Within rev-vdW-DF2, the band of the O-H stretch of hydrogen-bonded OH bonded to Si (one mode per cell) at the reacting site before the step O-HfCl3* + MeOH → O-HfCl2(OMe)* + HCl (earlier: HfCl4 binds at O-H and loses Cl as HCl) on α-cristobalite SiO2(101) with 4.9 single silanols per nm² (1.6 nm² cell) is found to have a d_avg of the bonds involved in the stretching mode of 0.981 Å. Within PBE0-D3(BJ)//ωB97X-D3(BJ), RhClF₅ + HCl → RhCl₂F₄ + HF (gas-phase protonolysis) (remark: the same calculation in ωB97M-V missed its lab check on transition metals' reaction enthalpies; a species has a lower, rearranged form) is found to have a ΔH of reaction at 298 K of -92.5 kJ/mol.